According to PBEsol, the (10-10) ScHf2N3 surface (space group P-3m1, no. 164) (11.0 Å thick film) has a vacuum work function of 4.18 eV.